Simulation summary

compound & space group & method & energy separation between the two highest valence bands [eV] \\
\hline
Rb₃TeO₄F & P4̄3m & r²SCAN & 0.00 \\